Calculated properties

According to ωB97X-D3(BJ), gaseous Ni(EtCp)F⁻ (doublet, anion of: (ethylcyclopentadienyl)fluoronickel) has a Hirshfeld charge on Ni of 0.04 e, a net charge on the EtCp moiety from Hirshfeld population analysis of -0.58 e, a Hirshfeld charge on F of -0.46 e, a Hirshfeld spin on Ni of 0.93, a Hirshfeld spin population on the ethylcyclopentadienyl ligand of 0.04 and a Hirshfeld spin on F of 0.03.
At the ωB97X-D3(BJ) level, gaseous Ni(CO)3(py) (name: tricarbonyl(pyridine)nickel) shows a Hirshfeld charge on Ni of -0.08 e, a Hirshfeld charge on each CO ligand of -0.04 e and a Hirshfeld charge on the pyridine ligand of 0.21 e.